DFT results

formula, space group, case, functional, remark, result
KNaSr2Cl6, R3, "+2.25% uniaxial strain along [11-20], other dimensions held", PBEsol+D3(BJ), doubtful, hole effective mass (harmonic mean over directions) 1.808 mₑ
Re3Pt, Pm-3m, -, r²SCAN, -, N(E) within ~0.2 eV of E_F 0.810 states/eV per atom; avg. Fermi velocity v_F 5.012 10⁵ m/s
Ge2BiSbS6, Cm, -, DFT-LDA, doubtful: it includes the strain energy of another functional's geometry, E_form -0.37 eV per atom
Sc2PdSi2, C2/m, +2.4% uniaxial strain along [001], GGA-PBEsol, "doubtful: the average over energy may be far from the value at the Fermi level itself, and can even change the other way", N(E) within ~0.2 eV of E_F 0.720 states/eV per atom
Ni12AlP3, P4/mmm, at 3 GPa, HISS, -, calculated E_gap 0.00 eV
Rb2K2AuBr2Cl, P2/m, +1.2% biaxial strain in the (001) plane, PET-OMAD-S (machine-learned potential), -, energy relative to the unstrained structure 0.601 meV atom⁻¹; mean in-plane stress σ_∥ (positive = tensile) 0.216 GPa
HfPdNiGa, F-43m, -, HSE, -, N(E) within ~0.2 eV of E_F 0.467 states/eV per atom; avg. Fermi velocity v_F 5.157 10⁵ m/s
AuCuBi2O2S2, P-4m2, on the lattice of AgCuBi2O2S2, HSE06+D3(BJ), -, strong-absorption onset (α = 10 μm⁻¹) 2.163 eV; optical reflectance for 589 nm light 34.67 %; refractive index at 589 nm 3.831; extinction coefficient at 589 nm 0.341; refractive index at 193 nm 2.540; extinction coefficient at 193 nm 2.130